{"formula": "Ru2Co", "sg": "P-62m", "xc": "HISS", "calculated energy band gap [eV]": 0.00}
{"formula": "MoWB", "sg": "Cmcm", "xc": "PET-MAD-S 1.6 (machine-learned potential)", "remark": "without LO-TO splitting", "highest-frequency Γ mode without LO–TO splitting [1/cm]": 598}